Calculated properties

Formula; Case; Theory; Remark; Log10 of the net rate per site in s⁻¹, ignoring competing reactions (150 °C); Log10 of the net rate per site in s⁻¹, ignoring competing reactions (250 °C); Log10 of the net rate per site in s⁻¹, ignoring competing reactions (350 °C); Log10 of the net rate per site in s⁻¹, ignoring competing reactions (450 °C)
amorphous SiO₂ surface with an OH density of 4.1 nm⁻²; "reaction C2H6ClOSi* + H* → C2H7ClOSi at a full inhibitor layer of dichlorodimethylsilane (bound by SiMe2Cl2 + H* → SiC2H6Cl* + HCl; 2.8 per nm²), 1.45 nm² of surface per supercell"; transition-state theory on HSE06-D3(BJ)//r2SCAN+rVV10; "r2SCAN+rVV10 missed its lab check on layers' densities and losses; one patch of a glass that a learned potential made; the loss may only thin the layer; the slab has a lower form"; -10.2; -5.2; -2.2; -0.1